Compound; Symmetry; System; Theory; Remark; Result
asymmetric 70° (1 -1 0)/(5 -1 -12) interface in a bicrystal of C11b MoSi2; -; -; r2SCAN + Landauer transport; "this method missed its lab check on pure metals' clean boundaries; sensitive to the cell, as the crystal has few channels"; "RA product 12.9 fΩ m²; mean electron reflection probability for incidence from the (1 -1 0) grain 57.9 %; mean electron reflection probability for incidence from the (5 -1 -12) grain 65.1 %; area-normalized Landauer conductance 0.04764 ×10¹⁵ S/m²"
HfSiO4; I41/amd; point defect P_{Si}; HSE06; this charge state isn't settled; "d_NN(P–O) at q = +1 1.53 Å; P displacement from the ideal lattice site, charge state +1 0.00 Å; d_NN(P–O) at q = -1 1.56 Å; P displacement from the ideal lattice site, charge state -1 1.10 Å; d_NN(P–O) at q = -3 1.68 Å; P displacement from the ideal lattice site, charge state -3 0.90 Å"
*COOH → *CO + *OH on the Si-terminated (112) facet of tetragonal-phase WSi2; -; -; rev-vdW-DF2; this method missed its lab check; activation energy (E_a) relative to the adsorbed reactant state 0.81 eV
reaction MoO2F2(g) + 6 HCOOH(g) → Mo(s) + 6 CO2(g) + 3 H2(g) + 2 H2O(g) + 2 HF(g); -; -; r2SCAN+rVV10//rev-vdW-DF2; this method missed its lab check, putting depositions too far uphill; "electronic reaction energy ΔE_r 0.66 eV; Δ_rG at 200 °C, p_i = 1 bar for every gas -3.28 eV; Δ_rG at 300 °C, p_i = 1 bar for every gas -3.97 eV; Δ_rG at 400 °C, p_i = 1 bar for every gas -4.67 eV"
NH2⁻ formation from gaseous Ga(NH2)3 by electron-induced ion-pair dissociation, leaving Ga(NH2)2⁺; -; -; r2SCAN-D4//ωB97X-D3(BJ); not checked against measurements; thermodynamic threshold energy at 0 K 9.77 eV
aqueous conversion of [Ru(C6H6NO6)(H2O)2] (octahedral, doublet, ligand bound by 1 amine N and 3 carboxyl O) to [Ru(C6H6NO6)(H2O)3] (octahedral, doublet, ligand bound by 1 amine N and 2 carboxyl O); -; "balanced by liquid water; ligand, in any protonation state: nitrilotriacetate"; ωB97M-V/SMD//B3LYP-D4 with no outer waters; not checked against measurements; standard Gibbs energy change at 25 °C 34.0 kJ/mol
amorphous phase of In-Ga-Zn-O with 3:2:1 cation stoichiometry; -; O atom (bonded to 2 In, 1 Ga and 1 Zn at 1.89 to 2.41 Å), pristine structure from quench run 2; r²SCAN; "such values missed their lab check; a learned potential made the glass"; "C_Q(¹⁷O) -3.70 MHz; η_Q 0.48"
reaction [Ru(H2O)6]²⁺ ⇌ [Ru(OH)(H2O)5]⁺ + H⁺ in aqueous solution; -; -; r2SCAN-D4/SMD//B3LYP-D4 with 12 explicit outer waters; "the same calculation in ωB97M-V/SMD missed its lab check; the method's mean absolute error on like measurements is 2.6 log units; a structure keeps a stray imaginary mode"; −log K_a at 25 °C 5.5
otherwise H-terminated Si(110); -; "band of the bend of SiH bonded to three Si (mixed with the bend of SiH bonded to Ge and two Si; one mode per cell) at the reacting site before the step SiH2Cl2(g) → SiHCl2* + H* (at two bonded surface atoms (bare Ge and bare Ge)), cell covering 1.3 square nanometres"; PBEsol; -; vibrational frequency in the harmonic approximation 601 cm^-1
gaseous CoOI2; -; name: diiodooxocobalt; ωB97M-V without VV10//ωB97X-D3(BJ); a ground state's spin is unsure; dipole moment 1.91 D
monoclinic Ga2O3; -; H_{i}-O_{i} associate, net charge -1 e; r²SCAN; -; "Bader charge of one O atom 0.5 Å from the defect center -1.37 e; Bader charge of one O atom 1.8 Å from the defect center -1.31 e; mean Bader charge per atom for 2 Ga atoms lying 2.2 Å from the defect center 1.96 e; Bader charge of one Ga atom 2.4 Å from the defect center 1.99 e; mean Bader charge per atom for 4 O atoms lying 2.5 Å from the defect center -1.31 e; Bader charge of one Ga atom 2.6 Å from the defect center 1.90 e"
clean monoclinic ZrO2(-111) surface; -; "surface O atom (bonded to O and 3 Zr; 2.4 Å below the adsorbate-free surface's top heavy atom) beside reacted XeF2 (split into Xe (on Zr) and 2 × F (on Zr)), adsorbed at a surface density of 0.75 × 10¹⁴ per cm²"; r2SCAN ΔSCF on r2SCAN+rVV10 geometries; "its lab check passed, but had no case like this; other products may be lower"; "O 1s binding energy (referenced to the vacuum level of the adsorbate-free surface, calibrated to one measured line) 537.13 eV; O 1s CLS relative to the substrate component 1.98 eV; O 1s initial-state shift vs. the substrate line 1.71 eV; ΔBE_final(O 1s) vs. substrate peak 0.27 eV"
amorphous phase of In-Ga-Zn-O with 1:1:2 cation stoichiometry; -; "Ga atom (bonded to 4 O; 3.62 Å from the defect) at an O vacancy holding two H (charge +2; as one H on metal and a hydroxyl; the missing O was bonded to 1 In and 3 Zn; nearest metals Zn at 2.0 Å, Zn at 2.0 Å, In at 2.1 Å, Zn at 2.4 Å and Zn at 3.6 Å)"; LAK on r2SCAN geometries; "such values missed their lab check; a learned potential made the glass; the sign means little, as η is near 1"; nuclear quadrupole coupling constant C_Q of ⁷¹Ga -17.8 MHz
H adatom on clean Cu(111); -; adsorbate surface density 1.14 × 10¹⁸ m⁻²; RPBE; the same calculation in r2SCAN+rVV10 missed its lab check; "adsorption energy (negative if bound) -2.37 eV; binding energy relative to ½ H2 (negative = more stable than ½ H2) -0.09 eV"
gas-phase dissociative electron attachment e⁻ + SnH2Et → SnHEt⁻ + H; -; -; r2SCAN-D4//ωB97X-D3(BJ); not checked against measurements; thermodynamic threshold energy at 0 K 0.99 eV
the gas-phase dissociative ionization e⁻ + VMe3 → VMe2 + CH3⁺ + 2 e⁻; -; -; B2GP-PLYP-D3(BJ)//ωB97X-D3(BJ); not checked against measurements; thermodynamic threshold energy at 0 K 11.99 eV